First-principles data

## tetragonal BaZnGaSn2 (I-4m2)
optB88-vdW results
density of states within about 0.2 eV of the Fermi level: 0.228 states/eV per atom

## tetragonal Au3Ag (I4/mmm)
optB86b-vdW results
density of states within about 0.2 eV of the Fermi level: 0.277 states/eV per atom
mean Fermi velocity: 12.17 10⁵ m/s

## orthorhombic CSi7 (Amm2)
DFT-r2SCAN results
density of states within about 0.2 eV of the Fermi level: 0.058 states/eV per atom

## tetragonal TiCu3S4 (I-42m)
DFT-HSE06 results
density of states within about 0.2 eV of the Fermi level: 0.729 states/eV per atom